Within HSE06-D3(BJ)//r2SCAN+rVV10, butanethiol adsorbed on (101) face of α-cristobalite (SiO₂) bearing 4.9 chlorine atoms per square nanometer (1.63 nm² supercell) (remark: not checked against measurements) is found to have an energy change on adsorption of the intact molecule (negative if bound) of -0.48 eV.